First-principles data

Crystal; Symmetry; Case; Theory; Remark; Result
CoIr₈; I4/mmm; neutral Co-on-Ir antisite (next to 2 Co and 10 Ir), 27-atom cell; r2SCAN; doubtful; net spin magnetisation per cell 5.627 Bohr magnetons
Cs2LiSb; Cmcm; Ge substituting for Sb, 1 in 8; r2SCAN+rVV10; -; "net spin magnetisation per cell 1 Bohr magnetons; largest atomic spin magnetic moment 0.288 Bohr magnetons"